Simulation summary

With DFT (r2SCAN), we obtain for Sr substituting for W in WP2 (C2/m) (1 in 12) an energy of substitution of 3.14 eV.
With DFT (PBEsol), we obtain for germanium at the silicon position (next to 4 Hf, 2 Si and 3 Zr) in ZrHfSi2 (Amm2, No. 38) (1 out of 12) an energy of substitution of 0.36 eV.